Nb₂S₅ (#5); HSE06+D3(BJ); calculated Eg (direct): 1.352 eV
MgHgZnS₃ (#156), (112̄0) facet, 6.0 Å thin film; PBE; electron affinity χ: 3.6 eV
GaScAl2N4 (Pm); LAK (remark: doubtful: it includes the strain energy of another functional's geometry); E_mix (ref. GaAl₃N₄ and GaSc₃N₄, both Pm): 65.54 meV atom⁻¹
TiPtSTe₃ (#6); LDA; density of states within about 0.4 eV of the Fermi energy: 0.293 states/eV per atom